Simulation summary

When the isolated neutral Si–Ar diatomic system (lowest-lying state found, unrestricted orbitals) is calculated with scalar-relativistic ωB97M-V (remark: unlike r2SCAN's), the excess of α over β electrons at an interatomic distance of 0.45 Å is 2, the excess of α over β electrons at an interatomic distance of 0.5 Å is 2, the excess of α over β electrons at an interatomic distance of 0.6 Å is 2, the excess of α over β electrons at an interatomic distance of 0.7 Å is 2 and the excess of α over β electrons at an interatomic distance of 0.8 Å is 2.
We ran scalar-relativistic LDA on the isolated neutral Fe–Cu diatomic system (lowest-lying state found, unrestricted orbitals) (remark: unlike r2SCAN's) and found that its excess of α over β electrons at an interatomic distance of 0.4 Å is 1, its excess of α over β electrons at an interatomic distance of 1.1 Å is 1, its excess of α over β electrons at an interatomic distance of 1.2 Å is 1, its excess of α over β electrons at an interatomic distance of 1.3 Å is 3, its excess of α over β electrons at an interatomic distance of 1.4 Å is 3 and its excess of α over β electrons at an interatomic distance of 1.5 Å is 3.
When the isolated neutral He–Cu diatomic system (lowest-lying state found, unrestricted orbitals) is calculated with scalar-relativistic r2SCAN, the excess of α over β electrons at an interatomic distance of 2 Å is 1, the excess of α over β electrons at an interatomic distance of 2.2 Å is 1, the excess of α over β electrons at an interatomic distance of 2.4 Å is 1, the excess of α over β electrons at an interatomic distance of 2.6 Å is 1 and the excess of α over β electrons at an interatomic distance of 2.8 Å is 1.
We ran scalar-relativistic LDA on the isolated neutral Mn–Kr diatomic system (lowest-lying state found, unrestricted orbitals) (remark: unlike r2SCAN's) and found that its excess of α over β electrons at an interatomic distance of 1.6 Å is 3.